{"compound": "Ni4SiB", "space_group": "Pnma, No. 62", "method": "r²SCAN", "volume-normalized absorption cross section of a small nanosphere in water (400–700 nm) [μm²/μm³]": 16, "volume-normalized absorption cross section of a small nanosphere in water (700–1350 nm) [μm²/μm³]": 6.6}
{"compound": "TiFe2P2", "space_group": "P-3m1, No. 164", "method": "r²SCAN", "volume-normalized absorption cross section of a small nanosphere in water (400–700 nm) [μm²/μm³]": 16, "volume-normalized absorption cross section of a small nanosphere in water (700–1350 nm) [μm²/μm³]": 5.6}
{"compound": "MoCr4Ru", "space_group": "F-43m, No. 216", "method": "r²SCAN", "volume-normalized absorption cross section of a small nanosphere in water (400–700 nm) [μm²/μm³]": 8.7, "volume-normalized absorption cross section of a small nanosphere in water (700–1350 nm) [μm²/μm³]": 2.4}
{"compound": "Sr3Pt8Ag", "space_group": "R3m, No. 160", "method": "r²SCAN", "volume-normalized absorption cross section of a small nanosphere in water (400–700 nm) [μm²/μm³]": 19, "volume-normalized absorption cross section of a small nanosphere in water (700–1350 nm) [μm²/μm³]": 4.9}
{"compound": "ZrPd9Ga2", "space_group": "P4/mmm, No. 123", "method": "r²SCAN", "volume-normalized absorption cross section of a small nanosphere in water (400–700 nm) [μm²/μm³]": 12, "volume-normalized absorption cross section of a small nanosphere in water (700–1350 nm) [μm²/μm³]": 3.8}
{"compound": "Ti6NiRh", "space_group": "I4/mmm, No. 139", "method": "r²SCAN", "volume-normalized absorption cross section of a small nanosphere in water (400–700 nm) [μm²/μm³]": 14, "volume-normalized absorption cross section of a small nanosphere in water (700–1350 nm) [μm²/μm³]": 4.1}
{"compound": "SbTe3", "space_group": "C2/m, No. 12", "method": "r2SCAN+rVV10", "volume-normalized absorption cross section of a small nanosphere in water (400–700 nm) [μm²/μm³]": 4.5, "volume-normalized absorption cross section of a small nanosphere in water (700–1350 nm) [μm²/μm³]": 0.54}
{"compound": "inverse Heusler Fe2RhSi", "method": "r²SCAN", "volume-normalized absorption cross section of a small nanosphere in water (400–700 nm) [μm²/μm³]": 14, "volume-normalized absorption cross section of a small nanosphere in water (700–1350 nm) [μm²/μm³]": 4.2}
{"compound": "La2Pt3Ga5", "space_group": "Ibam", "method": "r²SCAN", "volume-normalized absorption cross section of a small nanosphere in water (400–700 nm) [μm²/μm³]": 17, "volume-normalized absorption cross section of a small nanosphere in water (700–1350 nm) [μm²/μm³]": 6.0}
{"compound": "Ag12Zn3Al", "space_group": "P4/mmm, No. 123", "method": "r²SCAN", "volume-normalized absorption cross section of a small nanosphere in water (400–700 nm) [μm²/μm³]": 28, "volume-normalized absorption cross section of a small nanosphere in water (700–1350 nm) [μm²/μm³]": 0.83}
{"compound": "Ba3Au2", "space_group": "R-3m", "method": "r2SCAN+rVV10", "volume-normalized absorption cross section of a small nanosphere in water (400–700 nm) [μm²/μm³]": 68, "volume-normalized absorption cross section of a small nanosphere in water (700–1350 nm) [μm²/μm³]": 6.2}
{"compound": "ScTiZn2", "space_group": "P4/mmm, No. 123", "method": "r²SCAN", "volume-normalized absorption cross section of a small nanosphere in water (400–700 nm) [μm²/μm³]": 16, "volume-normalized absorption cross section of a small nanosphere in water (700–1350 nm) [μm²/μm³]": 5.1}
{"compound": "YHfSi", "space_group": "P4/nmm", "method": "r²SCAN", "volume-normalized absorption cross section of a small nanosphere in water (400–700 nm) [μm²/μm³]": 15, "volume-normalized absorption cross section of a small nanosphere in water (700–1350 nm) [μm²/μm³]": 7.5}
{"compound": "La3ScMg4", "space_group": "P4/mmm, No. 123", "method": "r²SCAN", "volume-normalized absorption cross section of a small nanosphere in water (400–700 nm) [μm²/μm³]": 21, "volume-normalized absorption cross section of a small nanosphere in water (700–1350 nm) [μm²/μm³]": 4.8}
{"compound": "PtSn4-type IrSn4", "method": "r²SCAN", "volume-normalized absorption cross section of a small nanosphere in water (400–700 nm) [μm²/μm³]": 10, "volume-normalized absorption cross section of a small nanosphere in water (700–1350 nm) [μm²/μm³]": 4.2}
{"compound": "Ti4Rh3Ir", "space_group": "P4/mmm", "method": "r²SCAN", "volume-normalized absorption cross section of a small nanosphere in water (400–700 nm) [μm²/μm³]": 10, "volume-normalized absorption cross section of a small nanosphere in water (700–1350 nm) [μm²/μm³]": 5.3}
{"compound": "MoRh5Ga4", "space_group": "P4/mmm, No. 123", "method": "r²SCAN", "volume-normalized absorption cross section of a small nanosphere in water (400–700 nm) [μm²/μm³]": 13, "volume-normalized absorption cross section of a small nanosphere in water (700–1350 nm) [μm²/μm³]": 4.6}
{"compound": "IrPdZnSn", "space_group": "I-4m2, No. 119", "method": "r²SCAN", "volume-normalized absorption cross section of a small nanosphere in water (400–700 nm) [μm²/μm³]": 19, "volume-normalized absorption cross section of a small nanosphere in water (700–1350 nm) [μm²/μm³]": 6.6}
{"compound": "BaYAu2", "space_group": "P4/mmm, No. 123", "method": "r²SCAN", "volume-normalized absorption cross section of a small nanosphere in water (400–700 nm) [μm²/μm³]": 25, "volume-normalized absorption cross section of a small nanosphere in water (700–1350 nm) [μm²/μm³]": 9.4}
{"compound": "Ca4PtAg", "space_group": "P4/mmm", "method": "r²SCAN", "volume-normalized absorption cross section of a small nanosphere in water (400–700 nm) [μm²/μm³]": 60, "volume-normalized absorption cross section of a small nanosphere in water (700–1350 nm) [μm²/μm³]": 5.4}
{"compound": "ScRhIn", "space_group": "Pnma, No. 62", "method": "r²SCAN", "volume-normalized absorption cross section of a small nanosphere in water (400–700 nm) [μm²/μm³]": 13, "volume-normalized absorption cross section of a small nanosphere in water (700–1350 nm) [μm²/μm³]": 4.8}
{"compound": "ZrIrPdIn", "space_group": "F-43m, No. 216", "method": "r²SCAN", "volume-normalized absorption cross section of a small nanosphere in water (400–700 nm) [μm²/μm³]": 13, "volume-normalized absorption cross section of a small nanosphere in water (700–1350 nm) [μm²/μm³]": 8.4}
{"compound": "Sr2CuAl", "space_group": "Amm2", "method": "r²SCAN", "volume-normalized absorption cross section of a small nanosphere in water (400–700 nm) [μm²/μm³]": 37, "volume-normalized absorption cross section of a small nanosphere in water (700–1350 nm) [μm²/μm³]": 6.3}
{"compound": "Ba2PdAg3In4", "space_group": "P-4m2, No. 115", "method": "r²SCAN", "volume-normalized absorption cross section of a small nanosphere in water (400–700 nm) [μm²/μm³]": 33, "volume-normalized absorption cross section of a small nanosphere in water (700–1350 nm) [μm²/μm³]": 4.4}
{"compound": "CaRuIrAs2", "space_group": "I-4m2, No. 119", "method": "r²SCAN", "volume-normalized absorption cross section of a small nanosphere in water (400–700 nm) [μm²/μm³]": 18, "volume-normalized absorption cross section of a small nanosphere in water (700–1350 nm) [μm²/μm³]": 5.8}
{"compound": "YPt2Zn3", "space_group": "Immm, No. 71", "method": "r²SCAN", "volume-normalized absorption cross section of a small nanosphere in water (400–700 nm) [μm²/μm³]": 20, "volume-normalized absorption cross section of a small nanosphere in water (700–1350 nm) [μm²/μm³]": 4.2}
{"compound": "Mg2Ni2AgZn5", "space_group": "P4/mbm", "method": "r²SCAN", "volume-normalized absorption cross section of a small nanosphere in water (400–700 nm) [μm²/μm³]": 15, "volume-normalized absorption cross section of a small nanosphere in water (700–1350 nm) [μm²/μm³]": 3.4}
{"compound": "Na6TlSb4", "space_group": "C2/c, No. 15", "method": "r2SCAN+rVV10", "volume-normalized absorption cross section of a small nanosphere in water (400–700 nm) [μm²/μm³]": 18, "volume-normalized absorption cross section of a small nanosphere in water (700–1350 nm) [μm²/μm³]": 5.9}
{"compound": "Hf4BiSbAs2", "space_group": "P-6m2", "method": "r²SCAN", "volume-normalized absorption cross section of a small nanosphere in water (400–700 nm) [μm²/μm³]": 12, "volume-normalized absorption cross section of a small nanosphere in water (700–1350 nm) [μm²/μm³]": 6.0}
{"compound": "Sc5Pd6Zn", "space_group": "Immm, No. 71", "method": "r²SCAN", "volume-normalized absorption cross section of a small nanosphere in water (400–700 nm) [μm²/μm³]": 30, "volume-normalized absorption cross section of a small nanosphere in water (700–1350 nm) [μm²/μm³]": 5.3}
{"compound": "Sr2CaInO", "space_group": "P4/mmm", "method": "r2SCAN+rVV10", "volume-normalized absorption cross section of a small nanosphere in water (400–700 nm) [μm²/μm³]": 18, "volume-normalized absorption cross section of a small nanosphere in water (700–1350 nm) [μm²/μm³]": 10}
{"compound": "YPt3Al2", "space_group": "P63/mmc", "method": "r²SCAN", "volume-normalized absorption cross section of a small nanosphere in water (400–700 nm) [μm²/μm³]": 22, "volume-normalized absorption cross section of a small nanosphere in water (700–1350 nm) [μm²/μm³]": 6.1}